Computed values

Crystal	Symmetry	Method	Formation energy [eV per atom]
Cd3ZnSTe3	Amm2	BEEF-vdW	-0.45